According to rev-vdW-DF2, CH3C(O)NCH2* on Cu(111) has a shortest interfacial C–Cu bond, adsorbate C to surface Cu of 2.02 Å, a shortest interfacial N–Cu bond, adsorbate N to surface Cu of 2.05 Å, a shortest interfacial O–Cu bond, adsorbate O to surface Cu of 2.04 Å, a maximum C–N bond distance in the adsorbate of 1.45 Å, a C-C bond length of the adsorbed species of 1.50 Å and a C-O bond length of the adsorbed species of 1.26 Å.